First-principles data

* MoSnTe4 (space group P3m1): rVV10 theoretical density 6.671 g cm⁻³, Mo-site bond length averaged over the 6 nearest neighbours 2.825 Å
* CdZn2O3 (space group P63mc): GGA-PBEsol theoretical density 6.159 g cm⁻³, average nearest-neighbor distance 1.990 Å, length of lattice vector a 3.315 Å, cell parameter along the c axis 16.50 Å, O-site bond length averaged over the 4 nearest neighbours 2.046 Å
* ZrWN (space group Cm): r²SCAN theoretical density 11.60 g cm⁻³, average nearest-neighbor distance 2.128 Å, length of lattice vector a 5.365 Å, b 9.230 Å, cell parameter along the c axis 5.015 Å, β (conventional cell) 90.09 °
* WV3O8 (space group Cmmm): GGA-PBE theoretical density 6.137 g cm⁻³, average nearest-neighbor distance 1.933 Å, length of lattice vector a 6.518 Å, b 6.620 Å, cell parameter along the c axis 5.828 Å, V-site bond length averaged over the 6 nearest neighbours 1.973 Å
* NbSi4CGe4 (space group R3m): GGA-PBEsol theoretical density 4.425 g cm⁻³, average nearest-neighbor distance 2.256 Å, length of lattice vector a 3.764 Å, cell parameter along the c axis 46.58 Å, mean distance between the Nb site and its first-shell neighbors 1.979 Å
* Zr2Ge2TeO (space group P4mm): GGA-PBE theoretical density 6.892 g cm⁻³, average nearest-neighbor distance 2.636 Å, length of lattice vector a 3.537 Å, cell parameter along the c axis 9.077 Å, Te-site bond length averaged over the 5 nearest neighbours 2.951 Å
* LiPt7 (space group Fm-3m), +0.8% uniaxial strain along [110]: r²SCAN theoretical density 19.16 g cm⁻³, average nearest-neighbor distance 2.754 Å, smallest first-neighbour distance of lithium 2.754 Å, largest Li–ligand distance in the first coordination shell 2.780 Å, average strain perpendicular to the loading direction -0.269 %
* W2CrN3 (space group P-6m2): GGA-PBE (remark: not the ground state) theoretical density 12.93 g cm⁻³, average nearest-neighbor distance 2.145 Å, length of lattice vector a 2.861 Å, cell parameter along the c axis 8.367 Å, Cr-site bond length averaged over the 6 nearest neighbours 2.161 Å
* B2 RuTi (space group Pm-3m): GGA-PBE theoretical density 8.458 g cm⁻³, average nearest-neighbor distance 2.668 Å, length of lattice vector a 3.081 Å, Ti-site bond length averaged over the 8 nearest neighbours 2.668 Å [experiment: a = 3.067 Å (B2)]
* BiNbSe4 (space group P-6m2): PBE+D3(BJ) theoretical density 7.117 g cm⁻³, average nearest-neighbor distance 2.755 Å, length of lattice vector a 3.567 Å, cell parameter along the c axis 13.08 Å, Nb-site bond length averaged over the 6 nearest neighbours 2.628 Å
* Re4S3Se5 (space group P3m1): PBE+D3(BJ) theoretical density 9.493 g cm⁻³, average nearest-neighbor distance 2.459 Å, length of lattice vector a 3.143 Å, cell parameter along the c axis 25.27 Å, Re-site bond length averaged over the 6 nearest neighbours 2.486 Å
* ordered Ga0.5Al0.5N (space group P3m1): GGA-PBE theoretical density 4.621 g cm⁻³, average nearest-neighbor distance 1.922 Å, length of lattice vector a 3.172 Å, cell parameter along the c axis 5.143 Å, minimum pair distance r_min around Ga sites 1.951 Å
* CaRuO2Se (space group P4/mmm): GGA-PBE theoretical density 5.146 g cm⁻³, average nearest-neighbor distance 2.259 Å, length of lattice vector a 3.914 Å, cell parameter along the c axis 5.311 Å, Se-site bond length averaged over the 6 nearest neighbours 2.730 Å
* Ba2PbSnO6 (space group P4/mmm): GGA-PBE theoretical density 7.396 g cm⁻³, average nearest-neighbor distance 2.285 Å, length of lattice vector a 4.274 Å, cell parameter along the c axis 8.562 Å, Pb-site bond length averaged over the 6 nearest neighbours 2.165 Å
* rocksalt ScS (space group Fm-3m), +1.5% (110) biaxial strain: GGA-PBEsol theoretical density 3.673 g cm⁻³, average nearest-neighbor distance 2.581 Å, smallest first-neighbour distance of sulfur 2.581 Å, largest S–ligand distance in the first coordination shell 2.615 Å, perpendicular strain ε⊥ along the (110) normal -1.187 % [experiment: unstrained ScS (Fm-3m): density 3.59 g/cm³ (pycnometry)]
* ordered Al0.5Ga0.5As (space group P3m1): GGA-PBE theoretical density 4.327 g cm⁻³, average nearest-neighbor distance 2.483 Å, length of lattice vector a 4.050 Å, cell parameter along the c axis 13.32 Å, As-site bond length averaged over the 4 nearest neighbours 2.486 Å
* stannite CuZn2GaSe4 (space group I-42m): GGA-PBE theoretical density 5.198 g cm⁻³, average nearest-neighbor distance 2.454 Å, length of lattice vector a 5.712 Å, cell parameter along the c axis 11.36 Å, Ga-site bond length averaged over the 4 nearest neighbours 2.464 Å
* cubic KNbO3, +2.25% (001) biaxial strain: GGA-PBEsol theoretical density 4.550 g cm⁻³, average nearest-neighbor distance 2.174 Å, smallest first-neighbour distance of potassium 2.840 Å, largest K–ligand distance in the first coordination shell 2.882 Å, perpendicular strain ε⊥ along the (001) normal -0.781 % [experiment: unstrained KNbO3 (cubic perovskite, Pm-3m): density 4.634 g/cm³ (calculated from crystal structure)]
* Sn3HfO8 (space group C2/m): GGA-PBE theoretical density 7.245 g cm⁻³, average nearest-neighbor distance 2.089 Å, length of lattice vector a 9.677 Å, b 6.486 Å, cell parameter along the c axis 4.839 Å, β (conventional cell) 90.15 °
* ordered MgSn0.5Si0.5As2 (space group I-4): GGA-PBEsol theoretical density 4.048 g cm⁻³, average nearest-neighbor distance 2.454 Å, length of lattice vector a 5.996 Å, cell parameter along the c axis 11.30 Å, mean distance between the As site and its first-shell neighbors 2.357 Å
* BAl5N6 (space group R3): GGA-PBE theoretical density 3.256 g cm⁻³, average nearest-neighbor distance 1.770 Å, length of lattice vector a 5.269 Å, cell parameter along the c axis 14.62 Å, B-site bond length averaged over the 4 nearest neighbours 1.656 Å
* ordered Cd0.5Zn0.5Te (space group R3m): GGA-PBE theoretical density 5.480 g cm⁻³, average nearest-neighbor distance 2.726 Å, length of lattice vector a 4.518 Å, cell parameter along the c axis 22.27 Å, Cd-site bond length averaged over the 4 nearest neighbours 2.830 Å
* HfWO4 (space group I-4m2): LDA theoretical density 9.820 g cm⁻³, average nearest-neighbor distance 2.000 Å, length of lattice vector a 3.987 Å, cell parameter along the c axis 9.072 Å, W-site bond length averaged over the 6 nearest neighbours 2.015 Å
* GeSc2Te4 (space group R-3m): GGA-PBE theoretical density 4.930 g cm⁻³, average nearest-neighbor distance 2.823 Å, length of lattice vector a 3.945 Å, cell parameter along the c axis 50.46 Å, Sc-site bond length averaged over the 6 nearest neighbours 3.329 Å